Computed values

rMS-RPBEl run on VGe (space group P213), (001) surface, 7.2 Å film (remark: doubtful: it includes the strain energy of another functional's geometry) finished: surface energy per unit area = 1.72 J m⁻²
SevenNet-l3i5 (machine-learned potential) run on CaYO2Cl (010) (space group C2/m), thickness t = 3.9 Å finished: surface energy per unit area = 0.66 J m⁻²
r²SCAN+rVV10 run on intermetallic Co2Pt3Ni (0001) (space group P-3m1), thickness t = 12.9 Å finished: surface energy per unit area = 1.58 J m⁻²
PBEsol run on Mg3PdZn (space group C2/m), (110) surface, 8.7 Å film finished: surface energy per unit area = 0.93 J m⁻²
PET-OMat-S (machine-learned potential) run on intermetallic TaCo (010) (space group Cmcm), thickness t = 4.1 Å finished: surface energy per unit area = 2.60 J m⁻²
r²SCAN+rVV10 run on platinum nickel silicide (PtNiSi) (space group P4/nmm), (001)-oriented surface, thickness t = 12.0 Å finished: surface energy per unit area = 2.17 J m⁻²
LDA run on CoCu2Al4 (space group Cm), (010) surface, 6.9 Å film (remark: doubtful: it includes the strain energy of another functional's geometry) finished: surface energy per unit area = 1.78 J m⁻²
HSE06 run on intermetallic Sr2NiCu (10-10) (space group P63/mmc), thickness t = 7.2 Å (remark: doubtful: it includes the strain energy of another functional's geometry) finished: surface energy per unit area = 0.72 J m⁻²
HSE06 run on intermetallic La3Rh2In3 (010) (space group C2/m), thickness t = 11.9 Å (remark: doubtful: it includes the strain energy of another functional's geometry) finished: surface energy per unit area = 1.17 J m⁻²
PBEsol run on WC-type ZrSe (11-20), thickness t = 10.6 Å finished: surface energy per unit area = 1.68 J m⁻²
PBEsol run on rubidium cadmium zinc sulfide (Rb2CdZn2S4) (space group C2/m), (010)-oriented surface, thickness t = 3.9 Å finished: surface energy per unit area = 0.34 J m⁻²
PBEsol run on Fe2Zr3Si4 (space group C2/m), (010) surface, 5.8 Å film finished: surface energy per unit area = 2.36 J m⁻²
r²SCAN+D3(BJ)-ATM run on monoclinic lutetium oxide (100), thickness t = 17.9 Å finished: surface energy per unit area = 1.55 J m⁻²
r²SCAN+rVV10+SOC run on Zn5SSe3Te (11-20) (space group R3m), thickness t = 6.0 Å (remark: doubtful: it includes the strain energy of another functional's geometry) finished: surface energy per unit area = 0.52 J m⁻²
PET-MAD-S 1.6 (machine-learned potential) run on francium sodium indium fluoride (Fr2NaInF6) (space group Fm-3m), (110)-oriented surface, thickness t = 6.4 Å finished: surface energy per unit area = 0.38 J m⁻²
PET-OMat-S (machine-learned potential) run on intermetallic BaCuZn2 (11-20) (space group R3m), thickness t = 8.6 Å finished: surface energy per unit area = 0.60 J m⁻²
r2SCAN run on intermetallic Sc2IrAg (110) (space group Fm-3m), thickness t = 6.9 Å finished: surface energy per unit area = 1.41 J m⁻²
r2SCAN run on titanium niobium silicide (TiNbSi4) (space group F222), (110)-oriented surface, thickness t = 6.2 Å (remark: doubtful: it includes the strain energy of another functional's geometry) finished: surface energy per unit area = 2.49 J m⁻²
r²SCAN+D3(BJ)-ATM run on titanium aluminide (TiAl) (space group R-3m), (0001)-oriented surface, thickness t = 9.1 Å finished: surface energy per unit area = 0.89 J m⁻²
HSE06 run on intermetallic Cu2InSn (100) (space group Pmmn), thickness t = 8.2 Å (remark: doubtful: it includes the strain energy of another functional's geometry) finished: surface energy per unit area = 0.87 J m⁻²
PBEsol run on CoTi2S4 (space group C2/m), (100) surface, 16.4 Å film finished: surface energy per unit area = 2.69 J m⁻²
PBEsol run on intermetallic V3Zn3Al (0001) (space group P63/m), thickness t = 10.9 Å finished: surface energy per unit area = 1.83 J m⁻²
PBEsol run on intermetallic Ag7Cu3 (010) (space group Amm2), thickness t = 7.9 Å finished: surface energy per unit area = 1.21 J m⁻²
MS0 run on magnesium lanthanum nitride (MgLa2N2) (space group I4/mmm), (110)-oriented surface, thickness t = 10.6 Å (remark: doubtful: it includes the strain energy of another functional's geometry) finished: surface energy per unit area = 0.66 J m⁻²
r²SCAN+SOC run on sodium actinium lead sulfide (NaAcPb2S4) (space group I4/mmm), (100)-oriented surface, thickness t = 5.9 Å (remark: doubtful: it includes the strain energy of another functional's geometry) finished: surface energy per unit area = 0.27 J m⁻²
HSE06 run on CoPTe (space group P21/c), (100) surface, 11.5 Å film (remark: doubtful: it includes the strain energy of another functional's geometry) finished: surface energy per unit area = 0.63 J m⁻²
r2SCAN run on intermetallic BaRhIrSn2 (100) (space group P4/nmm), thickness t = 4.6 Å finished: surface energy per unit area = 0.82 J m⁻²
HISS run on intermetallic Fe4ZnGa (100) (space group C2/m), thickness t = 7.0 Å (remark: doubtful: it includes the strain energy of another functional's geometry) finished: surface energy per unit area = 2.03 J m⁻²
PBEsol run on intermetallic CoPt2 (100) (space group I4/mmm), thickness t = 5.4 Å finished: surface energy per unit area = 2.26 J m⁻²
r2SCAN run on barium copper phosphide (BaCu2P4) (space group Fddd), (010)-oriented surface, thickness t = 12.6 Å finished: surface energy per unit area = 0.76 J m⁻²
r²SCAN+rVV10 run on Hf4SbAs2P (11-20) (space group P-6m2), thickness t = 5.6 Å (remark: doubtful: it includes the strain energy of another functional's geometry) finished: surface energy per unit area = 1.73 J m⁻²
HISS run on SrIn5 (space group P6/mmm), (10-10) surface, 9.0 Å film (remark: doubtful: it includes the strain energy of another functional's geometry) finished: surface energy per unit area = 0.59 J m⁻²